Q: What does DFT-PBE give for PdAu2In (space group P3m1) (at 8 GPa)?
A: The density of states within about 0.2 eV of the Fermi level is 0.387 states/eV per atom and the mean Fermi velocity is 7.314 10⁵ m/s.

Q: What does DFT-PBEsol give for rhombohedral AuCu3Mg2 (space group R-3m)?
A: The density of states within about 0.2 eV of the Fermi level is 0.432 states/eV per atom.

Task: estimate the DFT-PBE result for trigonal ZrCu2P2 (space group P-3m1) (-2.4% uniaxial strain parallel to [0001]).
Answer: density of states within about 0.2 eV of the Fermi level 0.130 states/eV per atom

Q: What does vdW-DF give for simple cubic arsenic?
A: The density of states within about 0.2 eV of the Fermi level is 0.483 states/eV per atom and the mean Fermi velocity is 15.26 10⁵ m/s.

Q: What does DFT (LDA) give for orthorhombic Sn2Mn3V3 (space group Amm2) ((001)-plane biaxial strain: -1.6%) (remark: doubtful)?
A: The density of states within about 0.2 eV of the Fermi level is 0.937 states/eV per atom, the spin polarisation near the Fermi level is 20.72 % and the largest spin moment on one atom is 1.696 μB.

Task: estimate the revPBE result for ThCr2Si2-type Pd2BaAs2 (space group I4/mmm).
Answer: density of states within about 0.2 eV of the Fermi level 0.426 states/eV per atom

Q: What does PW91 give for B2 cobalt aluminide (space group Pm-3m) (at a pressure of 3 GPa)?
A: The density of states within about 0.2 eV of the Fermi level is 0.412 states/eV per atom, the mean Fermi velocity is 2.879 10⁵ m/s, the Drude plasma energy (mean over directions) is 3.984 eV and the resistivity times mean free path, ρλ (mean over directions) is 17.23 10⁻¹⁶ Ω m².

Task: estimate the DFT-PBEsol result for RuNi (space group P4/mmm) (+3% uniaxial strain along [100]).
Answer: density of states within about 0.2 eV of the Fermi level 1.347 states/eV per atom, mean Fermi velocity 3.808 10⁵ m/s, energy relative to the unstrained cell 7.911 meV/atom and uniaxial stress, positive in tension 6.755 GPa

Task: estimate the optB88-vdW result for In3NSb2 (space group P3m1).
Answer: density of states within about 0.2 eV of the Fermi level 0.290 states/eV per atom

Task: estimate the rSCAN result for orthorhombic BiIn2Ni6Sb (space group Pmm2) ((100)-plane biaxial strain: -1%).
Answer: density of states within about 0.2 eV of the Fermi level 0.542 states/eV per atom

Task: estimate the AM05 result for orthorhombic PtHfSi2 (space group Pmmm) (in the TiPtSi2 lattice).
Answer: density of states within about 0.2 eV of the Fermi level 0.436 states/eV per atom and mean Fermi velocity 5.828 10⁵ m/s

Task: estimate the PW91 result for Ag2BiPO6 (space group R3) (+2.4% uniaxial strain along [0001]) (remark: doubtful).
Answer: density of states within about 0.2 eV of the Fermi level 0.145 states/eV per atom

Q: What does PBE+D3(BJ) give for trigonal ordered HfS0.5SeTe0.5 (space group P3m1) (at a pressure of 2 GPa)?
A: The density of states within about 0.2 eV of the Fermi level is 0.215 states/eV per atom.

Task: estimate the DFT (LDA) result for NbMo5 (space group Cmmm) (+2% biaxial strain in the (001) plane).
Answer: density of states within about 0.2 eV of the Fermi level 0.546 states/eV per atom

Q: What does DFT (r2SCAN) give for hexagonal CoVGe (space group P6_3/mmc)?
A: The density of states within about 0.2 eV of the Fermi level is 0.992 states/eV per atom.

Q: What does DFT-PBE give for TiMoN2 (space group P3m1)?
A: The density of states within about 0.2 eV of the Fermi level is 0.423 states/eV per atom and the mean Fermi velocity is 2.461 10⁵ m/s.